First-principles data

compound, system, method, remark, result
"hydroxylated monoclinic HfO2(-111), with 2.3 terminal OH and 2.3 bridging OH per nm²", "ordered monolayer of the silanetriol C18H40O3Si (O-H* + R-Si(OH)3 → O-Si(OH)2R* + H2O, R = octadecyl), 2.29 molecules per nm², 1 per cell", optB88-vdW on rev-vdW-DF2 geometries, "not checked against measurements; the silanes aren't cross-linked; protons moved, so the layer isn't quite the equation's product; includes a rearrangement of the surface", "reaction energy per molecule (from the uncoated surface and the gas, negative if favourable) -3.68 eV"
"fully H-terminated diamond (111), i.e. one H atop each top-layer C", "ordered monolayer of the alkene C8H8 (C-H* + R-CH=CH2 → C-CH2CH2R*, R = phenyl), surface density 4.56 molecules per nm², 2 in each cell", r2SCAN+rVV10 on rev-vdW-DF2 geometries, not checked against measurements, "reaction energy per molecule (from the uncoated surface and the gas, negative if favourable) -0.75 eV"
bare Ag(111) surface, "ordered monolayer of the carboxylic acid C7HF5O2 (R-COOH → RCOO* + ½ H2, R = pentafluorophenyl), surface density 3.97 molecules per nm², 2 in each cell", r2SCAN+rVV10 on rev-vdW-DF2 geometries, not checked against measurements, "reaction energy per molecule (from the uncoated surface and the gas, negative if favourable) -1.09 eV; work function of the uncoated surface 4.53 eV"
pristine (010) surface of β-Ga2O3, "ordered monolayer of the sulfonic acid C8H18O3S (R-SO3H → RSO3* + H*, R = octyl, H* on a surface anion), surface density 2.91 molecules per nm², 2 in each cell", r2SCAN+rVV10 on rev-vdW-DF2 geometries, "not checked against measurements; the uncoated surface has a lower, rebuilt form", "reaction energy per molecule (from the uncoated surface and the gas, negative if favourable) -3.83 eV"
bare Ni(111), "ordered monolayer of the alkyne C20H38 (R-C≡CH → RCC* + ½ H2, R = octadecyl), 3.85 molecules per nm², 1 per cell", rev-vdW-DF2, not checked against measurements, "reaction energy per molecule (from the uncoated surface and the gas, negative if favourable) -3.36 eV; reaction energy per area (from the uncoated surface and the gas, negative if favourable) -12.9 eV/nm²; work function of the uncoated surface 5.38 eV"
bare RuO2(110) surface, "ordered monolayer of the phosphonic acid C12H27O3P (R-PO(OH)2 → RPO3H* + H*, R = dodecyl, H* on a surface anion), surface density 5.1 molecules per nm², 2 in each cell", optB88-vdW on rev-vdW-DF2 geometries, "not checked against measurements; r2SCAN+rVV10's magnetism here may be an artefact; not every molecule is bonded to the surface; protons moved, so the layer isn't quite the equation's product; without spin, though the layer may be magnetic", "reaction energy per molecule (from the uncoated surface and the gas, negative if favourable) -3.88 eV"
bare Au(111), "ordered monolayer of the amine C10H6F17N (R-NH2 → RNH2*, R = 1H,1H,2H,2H-perfluorodecyl), 2.75 molecules per nm², 1 per cell", optB88-vdW on rev-vdW-DF2 geometries, not checked against measurements; without the herringbone reconstruction, "reaction energy per molecule (from the uncoated surface and the gas, negative if favourable) -1.84 eV"
"hydroxylated wurtzite ZnO(0001), with 5.6 bridging OH per nm²", "ordered monolayer of the aminosilane C12H29NSi (O-H* + R-SiMe2(NMe2) → O-SiMe2R* + HNMe2, R = octyl), surface density 2.77 molecules per nm², 1 in each cell", optB88-vdW on rev-vdW-DF2 geometries, not checked against measurements; the polar slab has an unscreened field, "reaction energy per molecule (from the uncoated surface and the gas, negative if favourable) -1.68 eV"
4H-SiC(0001) surface with 1 ML OH (one per outermost Si atom), "ordered monolayer of the silanetriol C11H26O4Si (O-H* + R-Si(OH)3 → O-Si(OH)2R* + H2O, R = 11-hydroxyundecyl), surface density 4.88 molecules per nm², 2 in each cell", BEEF-vdW on rev-vdW-DF2 geometries, not checked against measurements; on the hexagonally stacked one of this polytype's two terraces; the silanes aren't cross-linked, "reaction energy per molecule (from the uncoated surface and the gas, negative if favourable) -0.09 eV"
bare NiAl(110) surface, "ordered monolayer of the alkyne C8H6 (R-C≡CH → RCC* + ½ H2, R = phenyl), surface density 4.33 molecules per nm², 2 in each cell", r2SCAN+rVV10 on rev-vdW-DF2 geometries, not checked against measurements, "reaction energy per molecule (from the uncoated surface and the gas, negative if favourable) -1.71 eV; work function of the uncoated surface 4.87 eV"
bare RuAl(110) surface, "ordered monolayer of the carboxylic acid C5H10O2 (R-COOH → RCOO* + ½ H2, R = butyl), surface density 3.99 molecules per nm², 1 in each cell", rev-vdW-DF2, not checked against measurements; r2SCAN+rVV10's magnetism here may be an artefact, "reaction energy per molecule (from the uncoated surface and the gas, negative if favourable) -1.58 eV; reaction energy per area (from the uncoated surface and the gas, negative if favourable) -6.3 eV/nm²; work function of the uncoated surface 4.95 eV"
bare rutile SnO2(110), "ordered monolayer of the thiol C11H24OS (R-SH → RS* + H*, R = 11-hydroxyundecyl, H* on a surface anion), 2.33 molecules per nm², 1 per cell", r2SCAN+rVV10 on rev-vdW-DF2 geometries, not checked against measurements; sensitive to the slab's thickness, "reaction energy per molecule (from the uncoated surface and the gas, negative if favourable) -3.12 eV"
bare Pt(111) surface, "ordered monolayer of the sulfonic acid C12H26O3S (R-SO3H → RSO3* + ½ H2, R = dodecyl), surface density 5 molecules per nm², 1 in each cell", optB88-vdW on rev-vdW-DF2 geometries, not checked against measurements; includes a rearrangement of the surface, "reaction energy per molecule (from the uncoated surface and the gas, negative if favourable) -1.87 eV"
bare AlN(10-10) surface, "ordered monolayer of the thiol C4H10S (R-SH → RS* + H*, R = butyl, H* on a surface anion), surface density 3.24 molecules per nm², 1 in each cell", optB88-vdW on rev-vdW-DF2 geometries, not checked against measurements, "reaction energy per molecule (from the uncoated surface and the gas, negative if favourable) -3.47 eV"
bare Ta(110) surface, "ordered monolayer of the phosphonic acid C8H19O3P (R-PO(OH)2 → RPO3* + H2, R = octyl), surface density 4.35 molecules per nm², 1 in each cell", rev-vdW-DF2, not checked against measurements, "reaction energy per molecule (from the uncoated surface and the gas, negative if favourable) -4.39 eV; reaction energy per area (from the uncoated surface and the gas, negative if favourable) -19.1 eV/nm²; work function of the uncoated surface 4.98 eV"
bare Mo(110) surface, "ordered monolayer of the sulfonic acid C10H5F17O3S (R-SO3H → RSO3* + ½ H2, R = 1H,1H,2H,2H-perfluorodecyl), surface density 2.86 molecules per nm², 1 in each cell", BEEF-vdW on rev-vdW-DF2 geometries, not checked against measurements, "reaction energy per molecule (from the uncoated surface and the gas, negative if favourable) -2.97 eV; work function of the uncoated surface 4.79 eV"